First-principles data

Within r2SCAN, Al2CuAgSe4 [I-42m, tetragonal] is found to have an incompressibility of 66 GPa.